[r²SCAN] scandium nickel borocarbide in #139: volume = 10 Å³/atom